Computed values

Crystal, Symmetry, System, Functional, Remark, Result
Ga4K2O7, P-31m, (10-10)-oriented surface, band alignment in G0W0 (on r2SCAN's bands), -, electron affinity χ of the lowest-energy surface from G_0W_0 1.07 eV
Ba3BO3As, P63/mmc, (10-12)-oriented surface, "G0W0@r2SCAN, with the vacuum from r2SCAN", about 0.6 eV more on a face of like energy, "electron affinity χ of the lowest-energy surface from G_0W_0 0.03 eV; E_vac − E_VBM (G0W0, lowest-energy surface) 2.99 eV"
thortveitite-type In2Si2O7, -, (1 1 0)-oriented surface, "G0W0@r2SCAN, with the vacuum from r2SCAN", -, "electron affinity χ of the lowest-energy surface from G_0W_0 3.73 eV; E_vac − E_VBM (G0W0, lowest-energy surface) 9.44 eV"